Crystal & Case & Functional & Remark & Relaxation energy (charge 0, from the geometry of charge -1) [eV] & Huang Rhys factor (charge 0, from the geometry of charge -1) & Effective phonon energy (charge 0, along the 0/-1 configuration coordinate) [meV] & Relaxation energy (charge -1, from the geometry of charge 0) [eV] & Huang Rhys factor (charge -1, from the geometry of charge 0) & Effective phonon energy (charge -1, along the 0/-1 configuration coordinate) [meV] \\
\hline
Si-I & point defect Pt$_{Si}$, N↑ − N↓ equivalent to 0 μB at q = 0 and 1 μB at q = -1 & DD-r2SCAN & the spin is unsure; such values missed their lab check & 0.13 & 7.2 & 18 & 0.14 & 10 & 13 \\